Task: estimate the r²SCAN result for IrNi₅Rh₂ (I4/mmm, tetragonal).
Answer: computed energy gap 0.0 eV